{"compound": "La2PtGe", "space_group": "Amm2, #38", "method": "DFT-r2SCAN", "crystal density [g/cm3]": 8.56, "energy relative to competing phases [meV atom⁻¹]": 29, "cohesive energy (E_coh) [eV atom⁻¹]": 5.45, "N(EF) [per eV per atom]": 0.38}
{"compound": "Cu2NiGeO5", "space_group": "C2/m", "method": "r2SCAN+U", "formation energy from the elements [eV atom⁻¹]": -1.25}
{"compound": "Cu2HgSiSe3S", "space_group": "Cm", "system": "(010) surface", "method": "r2SCAN+rVV10", "E_surf [J/m²]": 0.63}
{"compound": "BaFeTeO6", "space_group": "C2, #5", "method": "DFT-r2SCAN", "magnetic moment [μ_B/atom]": 0.00}
{"compound": "TiGeSi", "space_group": "Fdd2", "method": "DFT-r2SCAN", "formation energy from the elements [eV atom⁻¹]": -0.43}
{"compound": "ordered In0.75Al0.25Sb", "space_group": "I-42m, #121", "method": "r2SCAN+rVV10", "G [GPa]": 25, "Young's modulus of elasticity [GPa]": 63}
{"compound": "spinel-type Fe2AlO4", "method": "r2SCAN+U", "formation energy from the elements [eV atom⁻¹]": -2.19}
{"compound": "Sb8S3", "space_group": "R-3m, #166", "method": "r2SCAN+rVV10", "visible light transmittance of a film 10 nm thick [%]": 12, "negative of the ratio of the real to the imaginary part of the permittivity at 633 nm": 0.00, "reflectance (633 nm) [%]": 57, "ΔR between polarizations at 633 nm [points]": 6, "imaginary part of the interband dielectric function averaged over 800–2500 nm": 20.7, "mean absorption cross section per unit volume of a small sphere in water at wavelengths from 700 to 1350 nm [μm² per μm³]": 2.6}